Computed values

formula, space group, system, theory, remark, result
Zr₈Au, No. 139, "(001) slab, thickness t = 4.2 Å", HSE06, -, work function Φ 3.63 eV
RbKSc2As2O, I4mm, "(100) surface, 6.5 Å film", PBEsol, -, γ_surf 0.92 J/m2
Sr₂PbB₃P₃O₁₅, No. 5, -, TM, doubtful: it includes the strain energy of another functional's geometry, formation energy from the elements -2.56 eV/atom
corundum-type V₂O₃, -, "(112̄0) slab, thickness t = 4.8 Å", r²SCAN+D3(BJ), -, DOS near EF (about ±0.2 eV) 0.255 states/eV per atom; DOS spin polarization near EF 100 %; max. atomic spin moment ms 1.909 Bohr magnetons
La₃PtCu, No. 12, -, r2SCAN, -, minimum distance between any two atoms 2.518 Å
RuCoNiAl, -, "(100)-oriented slab, approximately 7 Å thick", PBEsol, -, a 3.612 Å; lattice parameter b 7.319 Å; mean nearest-neighbour (NN) spacing 2.470 Å; thickness d from the bottommost to the topmost atom 5.488 Å
Sr₅N₂S₂, No. 12, "(100) slab, thickness t = 11.3 Å", HISS, -, valence band maximum below the vacuum level 3.80 eV
Ca2Pb4Se3S3, Pmmm, -, LAK, -, directionally averaged hole effective mass (harmonic mean) 0.327 mₑ; median ħω of optical transitions 4.111 eV
Y₂H₂BrI₃, No. 156, "neutral missing Y atom (VY) (site 1 of 2), calculated in a cell of 32 atoms", HSE06+D3(BJ), "doubtful: the k-mesh, or the interpolation on it, may be too coarse", computed largest Eg near the Fermi energy 3.156 eV; net spin magnetization integrated over the cell 1 Bohr magnetons; max. atomic spin moment ms 0.109 Bohr magnetons
MoCo8, I4/mmm, -, PBEsol+DMFT, -, maximum dynamically screened moment of a d shell in the paramagnetic state 0.644 Bohr magnetons; max. instantaneous d moment 1.795 Bohr magnetons
WN, No. 221, -, PBEsol, -, DOS near EF (about ±0.4 eV) 0.279 states/eV per atom
SrAgAl₂Si, No. 44, "(100) slab, thickness t = 4.2 Å", r²SCAN+SOC, -, DOS near EF (about ±0.2 eV) 0.420 states/eV per atom